Computed values

With GGA-PBEsol, we obtain for Mg2AsH in R-3m a density of states N(E) averaged over approximately EF ± 0.2 eV of 0.078 states/eV per atom.
Calculations on Pb2TiSe2S2 in Fmm2 (on the lattice of Cd2TiSe2S2) with rVV10 yield a density of states N(E) averaged over approximately EF ± 0.2 eV of 0.163 states/eV per atom.
With r²SCAN+SOC, we obtain for Nb2V3Al in R-3m ((11-20) plane strained biaxially by +2.4%, remaining dimensions unchanged) a density of states N(E) averaged over approximately EF ± 0.2 eV of 1.061 states/eV per atom, a strain-induced change in total energy of 20.67 meV/atom and a direction-averaged in-plane stress σip (positive for tension) of 8.601 GPa.
With SOGGA, we obtain for Hg3Ag in Cmmm a density of states N(E) averaged over approximately EF ± 0.2 eV of 0.274 states/eV per atom and a Fermi-surface average of vF of 11.17 10⁵ m/s.
Calculations on AlNi in R-3m with HSE yield a density of states N(E) averaged over approximately EF ± 0.2 eV of 0.254 states/eV per atom and a Fermi-surface average of vF of 9.680 10⁵ m/s.
With OFR2, we obtain for Hf3Sb in Pm-3n (in the Ti3Sb lattice) a density of states N(E) averaged over approximately EF ± 0.2 eV of 0.995 states/eV per atom.
Calculations on ordered ScTe0.5Se0.5 in R-3m with SCAN yield a density of states N(E) averaged over approximately EF ± 0.2 eV of 0.538 states/eV per atom, a Fermi-surface average of vF of 3.267 10⁵ m/s and a total energy with respect to the P63/mmc structure of 59.45 meV/atom.
Calculations on V6AlSn in Pm-3 with GGA-PBEsol yield a density of states N(E) averaged over approximately EF ± 0.2 eV of 1.727 states/eV per atom.
Calculations on Sr2Ir in Fm-3m with LDA (remark: doubtful: the average over energy may be far from the value at the Fermi level itself, and can even change the other way) yield a density of states N(E) averaged over approximately EF ± 0.2 eV of 0.843 states/eV per atom.
Calculations on CaNi2InZn2 in P-3m1 (in the CaNi2AgZn2 lattice) with LDA yield a density of states N(E) averaged over approximately EF ± 0.2 eV of 0.411 states/eV per atom.
Calculations on TaMoSe2Te2 in P3m1 with LDA yield a density of states N(E) averaged over approximately EF ± 0.2 eV of 0.503 states/eV per atom.
Calculations on MnAlSi in I4/mmm (in the MnGaSi lattice) with GGA-PBEsol yield a density of states N(E) averaged over approximately EF ± 0.2 eV of 0.710 states/eV per atom.